First-principles data

In2BAlN4 (Cm) by SevenNet-l3i5 (machine-learned potential) => volume per atom 11.9 Å³/atom
LaOH (Fddd), under 9 GPa by HSE06 => theoretical minimum vertical band gap 3.169 eV
carbon (C) (Fmmm), +3% shear deformation between [010] and [001] by GFN1-xTB (tight binding) => wavenumber of the lowest-lying optical phonon at the Brillouin zone centre (negative if imaginary) 764.8 cm⁻¹
HfZrTiN3 (P3m1), +2.4% uniaxial strain along [11-20] by PBEsol => volume per atom 11.0 Å³/atom
niobium nitride (NbN) (Fm-3m) by SCAN => average Fermi velocity 9.141 10⁵ m/s
ordered Ge0.25Si0.75 (P3m1), +0.8% uniaxial deformation along [0001] by PBE => wavenumber of the lowest-lying optical phonon at the Brillouin zone centre (negative if imaginary) 89.22 cm⁻¹
V5LaSr4O15 (C2/m) by PBE+U => lattice parameter a 16.51 Å, b lattice parameter 5.591 Å, lattice parameter c 6.791 Å, β (conventional cell) 105.2 deg
PbSnSSe (Pmm2), -2.25% biaxial strain in the (001) plane, other dimensions held by PBE => wavenumber of the lowest-lying optical phonon at the Brillouin zone centre (negative if imaginary) 44.75 cm⁻¹
Al2In4As3Sb3 (P3m1) by PBEsol => volume per atom 29.6 Å³/atom
silver tantalate (AgTaO3) (R-3c) by PBEsol => enthalpy of formation -2.00 eV/atom
Cu2MnLa (P4/mmm) by PBEsol (remark: not the ground state) => enthalpy of formation 0.15 eV/atom
Cu7NaO4 (C2/m) by r2SCAN => volume per atom 13.5 Å³/atom
lithium iron phosphate (LiFePO4) (R-3), (0001) plane strained biaxially by +4.5% by PET-OMat-S (machine-learned potential) (remark: not the ground state) => strain energy 25.31 meV per atom, mean biaxial stress (tension positive) 7.182 GPa
ordered In0.75Al0.25P (P-43m), (001) plane strained biaxially by +2.4% by PBE => average electron effective mass 0.09 m_e
Zn6S2Se3Te (P3m1), +4.5% shear strain between [0001] and [1-100] by r2SCAN => theoretical minimum vertical band gap 0.833 eV
ordered Hg0.5Zn0.5S (P3m1) by Stillinger-Weber (force field) => elastic stiffness coefficient c44 22.81 GPa